{"compound": "Na2S5", "space_group": "Pnma", "method": "DFT-r2SCAN", "single-crystal elastic constant C44 [GPa]": 14.1, "single-crystal elastic constant C55 [GPa]": 9.9, "single-crystal elastic constant C66 [GPa]": 10.6}
{"compound": "τ-Ni21Al2B6", "method": "DFT-r2SCAN", "single-crystal elastic constant C11 [GPa]": 363, "single-crystal elastic constant C12 [GPa]": 181, "single-crystal elastic constant C44 [GPa]": 104}
{"compound": "HfNb5C4", "space_group": "C2/m", "method": "DFT-r2SCAN", "single-crystal elastic constant C11 [GPa]": 407, "single-crystal elastic constant C12 [GPa]": 125, "single-crystal elastic constant C13 [GPa]": 162, "single-crystal elastic constant C22 [GPa]": 450, "single-crystal elastic constant C23 [GPa]": 148, "single-crystal elastic constant C33 [GPa]": 384}
{"compound": "Mg3RhCu2In3", "space_group": "P-62m", "method": "DFT-r2SCAN", "single-crystal elastic constant C11 [GPa]": 137, "single-crystal elastic constant C12 [GPa]": 53.7, "single-crystal elastic constant C13 [GPa]": 55.2, "single-crystal elastic constant C33 [GPa]": 92.9, "single-crystal elastic constant C44 [GPa]": 26.6}